{"formula": "amorphous InGaZnO4 with a low mass density of 4.75 g cm⁻³", "case": "In atom (neighbours O at 2.09, 2.16, 2.18, 2.35 and 2.39 Å; nearest metal In at 3.15 Å; 2.32 Å from the defect) at an O vacancy (charge +1; the missing O was bonded to 3 In and 1 Ga; nearest metals In at 2.3 Å, Ga at 2.3 Å, In at 2.4 Å, In at 2.5 Å and In at 3.6 Å)", "xc": "LAK on r²SCAN geometries", "remark": "a learned potential made the glass; this form is never the stable one in HSE06", "spin-up minus spin-down s-electron count in the atomic PAW sphere [electrons]": 0.037, "np↑ − np↓ within the atomic PAW sphere [electrons]": 0.040, "d contribution to the atomic spin moment inside the PAW sphere [electrons]": 0.009}